Computed values

crystal	system	theory	remark	net GPC (Ru, 100 °C) [atoms/nm²]	net GPC (Ru, 200 °C) [atoms/nm²]	net GPC (Ru, 300 °C) [atoms/nm²]	net GPC (Ru, 400 °C) [atoms/nm²]
thermal ALD of Ru on Ru(0001) using Ru(CH2CHCHCH2)(CO)3 and CH3CH(CH3)OH	doses: 10 Pa for 2 s then 100 Pa for 10 s, with 5 s purges	a mean-field microkinetic model on optB88-vdW//rev-vdW-DF2 (worse than guessing on published processes)	this model missed its lab check; the precursor already loosens a ligand as it lands; the model has no sink for the precursor's carbon, so any that stays limits growth; no growth of Ru, with solid C favoured; that may be false, as this functional puts deposition too far uphill	0.00	0.00	0.00	0.00